RPBE gives Y3PdAg2In3(11-21) (P-62m, hexagonal) (remark: on the YAg side of (11−21), nearest to Y) a ΔE‡(N2* dissociation, RPBE) of 0.81 eV, a RPBE transition-state energy for N2 dissociation of 0.46 eV and a RPBE energy of N2 fragments coadsorbed on neighboring sites of -1.05 eV.

RPBE gives LaAgSi(112) (I4_1md, tetragonal) (remark: on the Si side of (112), nearest to Si) a ΔE‡(N2* dissociation, RPBE) of 0.62 eV and a RPBE energy of N2 fragments coadsorbed on neighboring sites of -1.24 eV.